Calculated properties

| crystal | system | functional | remark | minimum energy thermochemically required for the reaction at 0 K [eV] |
|---|---|---|---|---|
| the gas-phase dissociative electron attachment e⁻ + Cr(CO)5(SMe2) → Cr(CO)4(SMe2)⁻ + CO | - | r²SCAN-D4//ωB97X-D3(BJ) | not checked against measurements | 0.13 |
| gas-phase dissociative electron attachment e⁻ + Hf(NHtBu)(OMe)3 → Hf(NHtBu)(OMe)2 + OCH3⁻ | - | B2GP-PLYP-D3(BJ)//ωB97X-D3(BJ) | not checked against measurements | 3.71 |
| gas-phase dissociative ionization e⁻ + MnEt(CO)5 → MnEt(CO)4⁺ + CO + 2 e⁻ | - | r²SCAN-D4//ωB97X-D3(BJ) | not checked against measurements; the double hybrid and the other functionals disagree | 9.21 |
| gas-phase ion-pair formation e⁻ + MoO2H(iPr-amd) → MoO2(iPr-amd)⁺ + H⁻ + e⁻ | iPr-amd: N,N'-diisopropylacetamidinato | ωB97M-V//ωB97X-D3(BJ) | not checked against measurements | 8.80 |